Compound & Space group & Functional & Shear modulus [GPa] & Young's modulus [GPa] \\
\hline
Cu$_2$CdGeTeS$_3$ & Cm, monoclinic & r2SCAN+rVV10 & 26 & 71 \\
BiPtSe (bismuth platinum selenide) & P2$_1$3, cubic & r2SCAN+rVV10 & 37 & 101 \\
CaNb$_4$O$_6$ (calcium niobium oxide) & P4/mmm, tetragonal & r2SCAN & 98 & 254 \\
CaIn5O8 & R-3m & r2SCAN & 45 & 123 \\
Cd4Se3S & R3m & r2SCAN & 16 & 43 \\
La$_4$Te$_3$S & Pm$\bar{3}$m, cubic & r2SCAN+rVV10 & 27 & 72 \\
germanium monoselenide (GeSe) & Cmcm, orthorhombic & r2SCAN+D4 & 17 & 43 \\
Na$_5$Cu$_3$HAs$_4$O$_{16}$ & P$\bar{1}$, triclinic & r2SCAN+U & 32 & 84 \\